DFT results

formula & symmetry & case & theory & remark & net magnetization [μ_B/atom] \\
\hline
MnPtNiAl & F-43m & at 4 GPa & GGA-PBEsol & - & 1.03 \\
Mo₂Pt₂Se₅Te₃ & Pm, #6 & using the Hf₂Pt₂Se₅Te₃ cell parameters & HSE06 hybrid DFT & - & 0.11 \\
Ni3Pd3Ga2 & Pmmm & - & r2SCAN meta-GGA & - & 0.22 \\
Mn₂NiPdAl₄ & Pmmm, #47 & +3% equibiaxial strain in (001) & GGA-PBEsol & - & 0.53 \\
CaRhCoP₂ & I4̄m2, #119 & +1.5% equibiaxial strain in (100) & r2SCAN meta-GGA & - & 0.21 \\
K₃MnO₄ & I4̄2m, #121 & - & PBEsol+U & - & 0.25 \\
FeS & P6̄m2, #187 & - & PBEsol+SOC & not the ground state & 1.12 \\
HFeOSe & Pm, #6 & -1% equibiaxial strain in (010) & GGA-PBEsol & - & 0.02 \\
Fe2Rh8Zn2SnPb3 & I4/mmm & -1.6% uniaxial strain along [001] & HSE06 hybrid DFT & doubtful: the cells may be in different spin or electronic states, so their differences needn't come from the stated change & 0.50 \\
Li₃CeSb₂ & P3̄m1, #164 & shear strain of +1.2% between the [112̄0] and [11̄00] directions & WC & - & 0.16 \\
Ca₂Co₂NiGe₂ & Pmma, #51 & - & GGA-PBE & - & 0.04 \\
Fe₂Si & P6̄2m, #189 & - & r2SCAN meta-GGA & - & 1.47 \\